formula  system  functional  remark  intrinsic barrier from the adsorbed state [eV]  saddle-point energy relative to the separated reactants [eV]  activation energy of the reverse reaction, measured from the adsorbed products [eV]  overall activation barrier including product desorption (maximum energy increase from any state to a subsequent one) [eV]
H-terminated Si(100)-(2×1), one H per dimer atom  etch step (*Si)2(*SiH)SiH + HF(g) → (*Si)2(*SiH)SiF + H2(g) (HF replacing H), cell area 1.18 nm²  ωB97M-V//r2SCAN+rVV10  r2SCAN+rVV10 missed its lab check on barriers  1.50  1.29  2.30  1.50